crystal; space group; method; result
CsUTiTe5; Pmma; r²SCAN+rVV10; "C11 85.6 GPa; C12 10.3 GPa; C13 16.1 GPa; C22 33.1 GPa; C23 13.5 GPa; C33 50.5 GPa"
CrCmO4Cl; C2/m; r2SCAN; "E_above_hull 0.0 meV per atom; cohesive energy Ec 5.31 eV per atom; theoretical density 5.56 g/cm3; M_tot 0.00 μB per formula unit; SOC-corrected formation energy -2.453 eV per atom"
Mg6TiO8; Fm-3m; r2SCAN; electron effective mass 4.30 m_0
(N2H6)(BF4)2; P-1; r²SCAN+rVV10; cell volume per atom 8.4 A^3/atom
Pd7InP2; I4/mmm; r2SCAN; "G 48.4 GPa; E 132 GPa; Poisson's ratio ν 0.37; theoretical density 9.89 g/cm3; bulk modulus B 167 GPa; Ranganathan–Ostoja-Starzewski anisotropy index 0.22"
HfV2Ga4; I4/mmm; r2SCAN; bulk modulus B0 129 GPa
Sc2S; P63mc; r2SCAN; cell volume per atom 20.7 A^3/atom
Rb2WBr2F4; I4/mmm; r²SCAN+U+rVV10; "main component Vzz of the EFG tensor at Rb 4.17 ×10²¹ V/m²; quadrupole asymmetry parameter for rubidium 0.00; unsigned quadrupole coupling constant (QCC) of Rb 13.4 MHz; highest ν_NQR(Rb) 6.72 MHz; main component Vzz of the EFG tensor at W -5.14 ×10²¹ V/m²; quadrupole asymmetry parameter for tungsten 0.00"